Computed values

[r²SCAN] tetragonal ScRuNiSi₂ (I4̄m2, No. 119), (100) surface, thickness t = 11.5 Å: average DOS within approximately ±0.2 eV of the Fermi level = 0.473 states/eV per atom
[PBEsol] trigonal LaIrCoO₆ (P312, No. 149), (112̄0) surface, thickness t = 7.6 Å: average DOS within approximately ±0.2 eV of the Fermi level = 0.388 states/eV per atom, spin polarisation of the electronic states near the Fermi level = -64.90 %, maximum local spin moment = 1.690 μB
[HISS] orthorhombic MoReSe₄ (Pmmn, No. 59), nanosheet, layer count 1: average DOS within approximately ±0.2 eV of the Fermi level = 0.377 states/eV per atom
[LDA] Pt (Fm-3m), (311) surface, 5.9 Å film: average DOS within approximately ±0.2 eV of the Fermi level = 1.236 states/eV per atom
[HSEsol] MAX-phase Hf₂AlC, (101̄0) surface, thickness t = 11.2 Å: average DOS within approximately ±0.2 eV of the Fermi level = 0.372 states/eV per atom
[r²SCAN] NbIr8 (I4/mmm), (110) surface, 17.4 Å film: average DOS within approximately ±0.2 eV of the Fermi level = 0.966 states/eV per atom
[HSE06] Ta8Nb3 (C2/m), (110) surface, 13.3 Å film: average DOS within approximately ±0.2 eV of the Fermi level = 0.953 states/eV per atom
[LDA] orthorhombic Ti₅Sb (Cmmm, No. 65), (010) surface, thickness t = 6.5 Å: average DOS within approximately ±0.2 eV of the Fermi level = 2.192 states/eV per atom
[r²SCAN] hexagonal MnSn (P6/mmm, No. 191), (101̄0) surface, thickness t = 7.7 Å: average DOS within approximately ±0.2 eV of the Fermi level = 0.661 states/eV per atom, spin polarisation of the electronic states near the Fermi level = -31.49 %, maximum local spin moment = 3.683 μB
[r²SCAN] Ti2Al (P63/mmc): average DOS within approximately ±0.2 eV of the Fermi level = 1.031 states/eV per atom
[r²SCAN] cubic HfAu₂Zn (Fm3̄m, No. 225), (110) surface, thickness t = 9.2 Å: average DOS within approximately ±0.2 eV of the Fermi level = 0.530 states/eV per atom
[rVV10] tetragonal VTe₄ (P4/nbm, No. 125): average DOS within approximately ±0.2 eV of the Fermi level = 0.214 states/eV per atom, spin polarisation of the electronic states near the Fermi level = -0.48 %, maximum local spin moment = 1.405 μB